Calculations on BaCu2Ga (space group R-3m) with r2SCAN meta-GGA yield an electrons per atom (filled shells, Ba 5p) of 6.0, a band centre from the Fermi level (filled shells, Ba 5p) of -14.11 eV, an electrons per atom (filled shells, Cu 3d) of 9.8, a band centre from the Fermi level (filled shells, Cu 3d) of -3.13 eV, an electrons per atom (filled shells, Ga 4s) of 1.4 and a band centre from the Fermi level (filled shells, Ga 4s) of -6.64 eV.
Calculations on Ba4CrTa3O12 (space group Im-3m, #229) with r2SCAN+U yield an electrons per atom (filled shells, O 2p) of 5.0 and a band centre from the Fermi level (filled shells, O 2p) of -5.98 eV.